Computed values

With r2SCAN+U, we obtain for Sr2YCoO5 (space group P4/mmm) a ΔH_f of -2.74 eV/atom.

With r2SCAN+U, we obtain for monoclinic ruthenium oxide (Ru₃O₈) (space group P2₁/c) a magnetic moment per atom of 0.00 μ_B/atom.

With r²SCAN, we obtain for Co7Ge (space group C2/m) a ρ of 8.95 g/cc, an energy relative to the most stable decomposition products of 34 meV atom⁻¹, an E_coh of 4.61 eV/atom and a DOS at E_F of 0.87 per eV per atom.

With r²SCAN, we obtain for monoclinic silver copper aluminum sulfide (AgCuAl₂S₄) (space group Pc) a Young modulus of 76 GPa.

Calculations on trigonal cobalt vanadium tungsten nitride (CoVWN₄) (space group P3m1) with r²SCAN yield a maximum local magnetic moment of 2.39 μB, a magnetization of 0.01 T, an abs((N_↑ − N_↓)/(N_↑ + N_↓)) at E_F of 8 % and an energy of the lowest non-ferromagnetic order relative to the ferromagnetic state of -42 meV per magnetic atom.

Calculations on orthorhombic ordered Sc₀.₈Al₀.₂N (space group Pmn2₁) with r²SCAN yield a ΔH_f of -2.02 eV/atom.

With r2SCAN+rVV10, we obtain for monoclinic neodymium titanium telluride (NdTiTe₃) (space group P2₁/m) an atomic volume of 29.1 Å^3/atom.

With r2SCAN, with a whole hole, we obtain for tetragonal TiNb₂Mn₄Al intermetallic (space group P4/mmm) (element: Al, hole: whole) a σ_abs at the first Al K-edge XAS peak (FCH) of 0.261 Mb.

Calculations on the (11-21) face of hexagonal zirconium oxide (Zr₃O) (space group P6₃/mcm) with r²SCAN yield a workfunction of 3.63 eV.

With r2SCAN+DMFT at 600 K with a fixed double counting, we obtain for tetragonal manganese aluminum germanide (Mn₂AlGe) (space group I4/mmm) (double counting: fixed, kelvin: 600) a magnetic-ion share of the DMFT DOS at the gap edge where that share is smaller (0 if gapless or if a wide band sets the gap) of 0.00 %.

Calculations on Ti4Fe2Pd3Sn4 (space group P42/nmc) (double counting: fixed, bands: r2scan, kelvin: 600) with r2SCAN+DMFT at 600 K with a fixed double counting yield a magnetic-ion share of the DMFT DOS at the gap edge where that share is smaller (0 if gapless or if a wide band sets the gap) of 0.00 %.

Calculations on orthorhombic zirconium tin silicide (Zr₆SnSi₂) (space group Pnma) with r²SCAN (remark: the magnetic order is undecided) yield a magnetic moment per atom of 0.19 μ_B/atom.

With r2SCAN+rVV10, we obtain for triclinic SbI₂Cl (space group P1) a bulk modulus of 8 GPa.

With HSE06, we obtain for triclinic Be₃(BO₃)(CO₃)(OH) (space group P1) a calculated minimum direct band gap of 7.60 eV, a ρ of 2.34 g/cc and an energy relative to the most stable decomposition products of 30 meV atom⁻¹.

With r²SCAN, we obtain for orthorhombic Fe₃Co₃Rh₂ intermetallic (space group Amm2) a bulk modulus of 203 GPa.

With diffusion Monte Carlo on cohesion (with LDA's fixed nodes, against r2SCAN), we obtain for hexagonal Be₃SiS₅ (space group P6₃mc) a DMC correction to E_coh of -0.15 eV/atom.

Calculations on monoclinic Li₂Mn₂GeO₅ (space group Cm) with r²SCAN yield a ρ of 3.96 g/cc, an energy relative to the most stable decomposition products of 39 meV atom⁻¹ and an E_coh of 4.79 eV/atom.

Calculations on monoclinic zirconium vanadium sulfide (ZrV₂S₅) (space group P2₁/m) with r2SCAN+rVV10 (remark: the magnetic order is undecided) yield a maximum local magnetic moment of 1.94 μB, a magnetization of 0.30 T, an abs((N_↑ − N_↓)/(N_↑ + N_↓)) at E_F of 100 % and an energy of the lowest non-ferromagnetic order relative to the ferromagnetic state of 0.0 meV per magnetic atom.

Calculations on hexagonal manganese nickel arsenide (MnNiAs) (space group P6₃mc) with r²SCAN yield a rigidity modulus of 26 GPa and a Young modulus of 72 GPa.

With r2SCAN+rVV10, we obtain for the (0 1 0) face of monoclinic Fr₂SrCdAt₆ (space group P2₁/c) a surface formation energy of 0.22 J/m².

With the RPA on the volume (on r2SCAN's orbitals), we obtain for CsRb2TlAt4 (space group R-3m) a volume in the random-phase approximation of 43.90 Å^3/atom.

Calculations on orthorhombic beryllium titanium selenide (BeTiSe₃) (space group Cmcm) with r2SCAN+rVV10 yield a ρ of 4.48 g/cc and an E_coh of 4.43 eV/atom.

Calculations on Sc2Te3 (space group Fddd) with HSE06 yield a calculated energy gap of 0.60 eV.

With r²SCAN, we obtain for monoclinic niobium molybdenum oxide (NbMoO₂) (space group Pm) an atomic volume of 12.7 Å^3/atom.

Calculations on monoclinic aluminum zirconium nitride (AlZr₃N₅) (space group P2₁/m) with r²SCAN yield a magnetic moment per atom of 0.00 μ_B/atom.

Calculations on orthorhombic titanium cobalt boride (Ti₅Co₂B₁₂) (space group Immm) with r²SCAN yield a ΔH_f of -0.92 eV/atom.

With r²SCAN, we obtain for the (1 1 -2) face of orthorhombic potassium cobalt telluride (KCo₂Te₂) (space group Cmcm) a surface formation energy of 0.21 J/m².

Calculations on GaMo3O6 (space group P-1) with r²SCAN yield an atomic volume of 12.1 Å^3/atom.

Calculations on trigonal beryllium nickel hafnium sulfide (BeNiHfS₄) (space group P3m1) with r2SCAN+rVV10 yield a ΔH_f of -1.23 eV/atom.

Calculations on monoclinic TaNbSi₂N₆ (space group C2/c) with r²SCAN yield a ΔH_f of -1.14 eV/atom.

Calculations on PH4Br (space group P4/nmm) with diffusion Monte Carlo on cohesion (with LDA's fixed nodes) yield a DMC cohesive energy of 2.60 eV/atom.

With r²SCAN, we obtain for the (1 0 2) face of tetragonal strontium yttrium copper oxide (Sr₃YCu₈O₁₆) (space group P-4) a surface formation energy of 1.28 J/m².